Simulation summary

compound & symmetry & case & method & remark & result \\
\hline
Nb3Se2S4 & P3m1, #156 & - & r²SCAN+rVV10 & - & states at the Fermi level per eV per atom of its element (Nb 4d) 0.89; states at the Fermi level per eV per atom of its element (Se 4p) 0.078; states at the Fermi level per eV per atom of its element (S 3p) 0.14 \\
Y2SnC & R-3m, #166 & - & r²SCAN & - & calculated band gap with spin-orbit coupling 0.00 eV \\
Ca4Pt3Au & P4/mmm, #123 & - & r²SCAN & - & reflectance (450 nm) 57 %; reflectance (550 nm) 68 %; reflectance (633 nm) 72 %; reflectance (650 nm) 71 % \\
NaInGe2Cl6 & C2/c, #15 & - & r²SCAN+rVV10 & - & energy above hull 129 meV/atom; cohesive energy 3.15 eV/atom; density 2.93 g/cm³ \\
La3AgIn3Ge2 & P-62m, #189 & - & r²SCAN & - & mean Bader charge (La) 1.38 e; mean Bader charge (Ag) -0.77 e; mean Bader charge (In) -0.24 e; mean Bader charge (Ge) -1.33 e \\
SrZn2In5 & Immm & - & r²SCAN & - & quadrupole coupling size (Zn) 5.10 MHz; highest NQR line (Zn) 1.42 MHz \\
Mg2FeSbO6 & R3 & - & r²SCAN+U & - & field gradient Vzz (Fe) 1.73 ×10²¹ V/m²; field gradient's asymmetry (Fe) 0.02; field gradient Vzz (Sb) 1.57 ×10²¹ V/m²; field gradient's asymmetry (Sb) 0.01; quadrupole coupling size (Sb) 20.7 MHz; highest NQR line (Sb) 6.20 MHz \\
CaPdZn2Ge & Imm2, #44 & - & r²SCAN & metallic, and in good metals electrons carry most of the heat & bulk over shear modulus 3.51; longitudinal sound speed 4.15 km/s; transverse sound speed 1.89 km/s; mean sound speed 2.13 km/s; Debye temperature 239 K; minimum lattice thermal conductivity 0.63 W/(m K) \\
Co10SnB3 & Fm-3m, #225 & - & r²SCAN & - & electrons per atom (filled shells, Co 3d) 7.8; band centre from the Fermi level (filled shells, Co 3d) -2.31 eV; electrons per atom (filled shells, Sn 5s) 1.4; band centre from the Fermi level (filled shells, Sn 5s) -8.83 eV; electrons per atom (filled shells, Sn 5p) 3.0; band centre from the Fermi level (filled shells, Sn 5p) -4.49 eV \\
Ca3Sb2 & Pnma & - & r²SCAN+rVV10 & - & electron density of states mass 2.4 m_e; effective density of conduction states at 300 K 9.6e+19 per cm³; distance to the next conduction band 0.00 eV; hole mass 1.7 m_e; hole density of states mass 3.6 m_e; effective density of valence states at 300 K 1.7e+20 per cm³ \\
La5Ga2Bi & I4/mcm, #140 & - & r²SCAN & - & quadrupole coupling size (Bi) 190 MHz; highest NQR line (Bi) 31.7 MHz \\
Ni8RuRh2 & C2/m, #12 & Ru-99 Mossbauer data & r²SCAN & - & isomer shift against Ru metal (Ru) -0.08 mm/s; quadrupole coupling (Ru) 0.09 mm/s; field gradient Vzz (Ru) 1.12 ×10²¹ V/m²; field gradient's asymmetry (Ru) 0.08 \\
Pb3GeO5 & P2_1, #4 & - & r²SCAN & - & mean Bader charge (Pb) 1.33 e; mean Bader charge (Ge) 2.42 e; mean Bader charge (O) -1.28 e \\
HfAg9 & C2/m & - & r²SCAN & - & states at the Fermi level 0.38 per eV per atom \\
PbMgMnCl6 & P-31c, #163 & - & r²SCAN+U+rVV10 & - & volume 25.1 Å³ per atom \\
LaScRuSi2 & I-4m2, #119 & - & r²SCAN & - & quadrupole coupling size (Sc) 7.25 MHz; highest NQR line (Sc) 1.55 MHz; field gradient Vzz (Ru) -1.92 ×10²¹ V/m²; field gradient's asymmetry (Ru) 0.00; quadrupole coupling size (Ru) 21.3 MHz; highest NQR line (Ru) 6.40 MHz \\